DFT results

[r2SCAN meta-GGA] monoclinic ordered Sn0.5Ge0.5Se2 (P2_1/c), +1.6% uniaxial strain parallel to [010] (remark: doubtful): density of states within about 0.4 eV of the Fermi level = 0.192 states/eV per atom
[PET-OMat-S (machine-learned potential)] BaCaTi2O6 (P4/mmm), -1.2% biaxial strain in the (110) plane: volume = 12.2 Å³ per atom
[r2SCAN meta-GGA] rhombohedral Sn3ZrS8 (R-3m), biaxial ε∥ = -0.75%, (0001) plane: hole mass (harmonic mean over directions) = 0.877 m_e, energy relative to the unstrained cell = 0.882 meV/atom, mean in-plane stress, positive in tension = -0.795 GPa
[r2SCAN meta-GGA] Al4PAs3 (Amm2): calculated band gap = 1.64 eV